Computed values

r2SCAN run on hexagonal YPd2Zn (P63/mmc) finished: Vzz at the Y nucleus = -4.73 ×10²¹ V/m², asymmetry parameter of the electric field gradient at Y = 0.00, Vzz at the Pd nucleus = -1.12 ×10²¹ V/m², asymmetry parameter of the electric field gradient at Pd = 0.00, Pd quadrupolar coupling constant CQ (absolute value) = 17.8 MHz, highest NQR transition frequency for Pd = 5.35 MHz
r²SCAN+U run on trigonal BiNiUO6 (P-3) finished: magnitude of the Ni spin magnetic moment with spin-orbit coupling = 1.65 μ_B
r2SCAN run on orthorhombic Cu2SiO3 (Cmc21) finished: formation enthalpy = -1.62 eV/atom
r2SCAN run on monoclinic Y2Ir2Ga (C2/c) finished: average Bader volume per Y atom = 15.4 Å^3, average Bader volume per Ir atom = 26.4 Å^3, average Bader volume per Ga atom = 17.8 Å^3
r2SCAN run on tetragonal BiInF4 (I41/amd) finished: shortest Bi–F bond length = 2.41 angstrom, shortest In–F bond length = 2.74 angstrom
r2SCAN run on MgPdSn2 (P21/m) finished: atomic volume = 21.6 Å³ per atom
r2SCAN run on tetragonal BaPt4Ga2 (P42/mnm) finished: unscreened Drude plasma energy = 4.30 eV, minimum Drude plasma frequency over polarization directions = 3.23 eV, ħω of the lowest plasmon = 15.93 eV, percentage of solar radiation absorbed by an opaque slab = 43 %, T_vis of a 10 nm film = 23 %, spectral width of the hyperbolic regime = 0.00 eV
r2SCAN run on CaRuRhAs2 (I-4m2) finished: As 4p PDOS per atom integrated over occupied states = 3.7, centre of gravity of the occupied As 4p states with respect to the Fermi energy = -4.66 eV